1. α-quartz GeO2 (P3121), Al on Ge's site next to interstitial H, charge 0, C1 symmetry, local vibrational mode: the highest of 6, mainly a stretch of O-H: RPBE at r2SCAN's lattice harmonic vibrational frequency 3375 cm-1
2. otherwise bare InP(111)A-(2 × 2) surface, reaction AsH3(g) + CH3* → AsH2* + CH4(g) (exchange with a surface group; the molecule's H atom bonds to the surface group's C atom, and the rest of the molecule stays on the surface) at a surface In atom, neighbouring P atom carrying H, lateral cell area 1.80 nm²: r2SCAN+rVV10 zero-point energy correction to the activation energy from the adsorbed state -0.06 eV, ZPE correction to the transition state energy, referenced to the separated reactants -0.02 eV, ZPE(adsorbed state before reaction) − ZPE(separated reactants) 0.04 eV, ΔZPE of reaction (separated reactants → separated products) 0.08 eV
3. HN(CH$_3$)$_2$* dissociation to N(CH$_3$)$_2$* + H* on the RuAl(110) surface exposing both Al and Ru: r2SCAN+rVV10//rev-vdW-DF2 (remark: the same calculation in rev-vdW-DF2 missed its lab check; the slab's lower magnetic state isn't used) transition-state energy relative to the adsorbed reactant 1.17 eV, transition-state energy referenced to the vapor-phase reactant -0.24 eV
4. AlIr (Pm-3m), I$_{i}$, lowest-energy configuration, first shell of I: 2 Al + 4 Ir, host Al no longer on lattice sites, I chemical potential from I2 gas: r2SCAN+rVV10 on rescaled r2SCAN geometries (remark: not checked against measurements; the real crystal is probably full of vacancies, unlike this ideal one; the small cell strains the interstitial, raising its energy) solution energy E$_{sol}$ excluding zero-point energy 14.26 eV, E$_{sol}$ incl. r2SCAN ZPE 14.29 eV
5. pristine Ta(110) slab, band of the bend of CH bonded to two C and Ru (the 6th highest in wavenumber of 6 such; 3 modes per cell) at the reacting site after the step RuCp2 → Ru(C5H5)* + C5H5*, 1.2 nm² per periodic cell: rev-vdW-DF2 (remark: not checked against measurements; the product may have lower forms) I$_{IR}$ per cell (E ⊥ surface) 57 km/mol
6. H diffusion along the Σ7 (21-30)[0001] symmetric tilt grain boundary in hcp Ru: DFT (PBEsol) (remark: the same calculation in r2SCAN missed its lab check) Q ∥ [0001] (incl. any defect formation) 0.20 eV, Q ∥ [4-510] (incl. any defect formation) 1.07 eV, activation energy difference relative to bulk diffusion, along the easiest direction -0.38 eV, Q$_{gb}$,min − Q$_{bulk}$ + E$_{seg}$ -0.70 eV
7. fluorite CaF$_2$, V$_{F}$–V$_{F}$ complex, lowest-energy configuration for each charge state: HSE06 hybrid DFT (remark: the supercell may bias an open shell's anisotropy; not checked against measurements) shift of the defect formation energy on -1.5% hydrostatic volume change, q = -1, Fermi level pinned at the valence band maximum 72 meV, shift of the defect formation energy on +1.5% hydrostatic volume change, q = -1, Fermi level pinned at the valence band maximum -77 meV, ΔE$_f$ at -2% biaxial strain in the (001) plane, lowest-energy defect orientation, q = -1, E$_F$ = E$_{VBM}$ 53 meV, ΔE$_f$ at +2% biaxial strain in the (001) plane, lowest-energy defect orientation, q = -1, E$_F$ = E$_{VBM}$ -299 meV, ΔE$_{form}$ (-1% strain, uniaxial stress ∥ [110], q = -1, E$_F$ at VBM, most stable orientation) 4 meV, ΔE$_{form}$ (+1% strain, uniaxial stress ∥ [110], q = -1, E$_F$ at VBM, most stable orientation) -44 meV
8. gas-phase dissociative ionization e⁻ + W(CO)5(thf) → W(CO)4(thf)⁺ + CO + 2 e⁻, thf: tetrahydrofuran: r2SCAN-D4//ωB97X-D3(BJ) (remark: not checked against measurements) thermodynamic threshold (T = 0 K) 9.02 eV
9. amorphous InZnO_x (In/Zn = 5/1), In atom (bonded to 5 O; 3.93 Å from the defect) at an O vacancy holding two H (charge +2; as one H on metal and a hydroxyl; the missing O was bonded to 2 In and 1 Zn; nearest metals Zn at 1.9 Å, In at 2.3 Å, In at 2.5 Å, Zn at 2.7 Å and In at 3.4 Å): r2SCAN meta-GGA (remark: not checked against measurements; a learned potential made the glass; without the cell's charged background, about 0.2 eV higher per unit of positive charge; with the core hole its sign may differ) initial-state ΔBE(In 1s) vs. the In mean in the defect-free film -0.14 eV, defect-induced initial-state shift in the In 1s binding energy of the same atom -0.02 eV
10. Si$_3$Ti$_5$ (P6$_3$/mcm), Br bound to the Si vacancy: r2SCAN+rVV10 on rescaled r2SCAN geometries (remark: not checked against measurements) log₁₀ c$_v$ for 50% Br trapping at 100 °C (c$_v$ in vacancies per host atom) -29.1, log₁₀ c$_v$ for 50% Br trapping at 400 °C (c$_v$ in vacancies per host atom) -16.7, log₁₀ c$_v$ for 50% Br trapping at 800 °C (c$_v$ in vacancies per host atom) -10.9
11. amorphous InGaZnO4 with 6.9 OH per nm², band of the Si-O stretch of O bonded to Ga and Si (mixed with the Ga-O stretch of O bonded to Ga and Si; one mode per cell) at the reacting site before the step O-SiH2(NHtBu)* + H2O → O-SiH2(OH)* + tBuNH2 (earlier: SiH2(NHtBu)2 binds at O-H and loses NHtBu as tBuNH2), 1.2 nm² cell: DFT (PBEsol) (remark: not checked against measurements; one small patch, and a learned potential made the glass; rough, from few k-points) infrared intensity per cell, sum of the two in-plane polarizations 490 km/mol
12. amorphous In-Ga-Zn oxide (In:Ga:Zn = 4:1:1), In atom (bonded to 5 O; 3.40 Å from the defect) at interstitial H (charge +1; as a hydroxyl; nearest metals Zn at 2.5 Å, In at 2.6 Å, In at 2.6 Å, In at 3.3 Å and Zn at 3.4 Å): HSE06 on r2SCAN geometries (remark: such values missed their lab check, which had only other elements; a learned potential made the glass) ¹¹⁵In quadrupolar coupling constant C_Q -213 MHz